DFT results

orthorhombic cesium hypophosphite [Pnma], mobile holes (h⁺) / HSE06+SOC (remark: The holes are so heavy that they may hop rather than move in bands, which the calculation assumes) / Seebeck coefficient (1e+18 cm⁻³ doping, 300 K) 757 μV K⁻¹ / Seebeck coefficient (1e+19 cm⁻³ doping, 300 K) 559 μV K⁻¹ / Seebeck coefficient (1e+20 cm⁻³ doping, 300 K) 360 μV K⁻¹ / Seebeck coefficient (1e+21 cm⁻³ doping, 300 K) 160 μV K⁻¹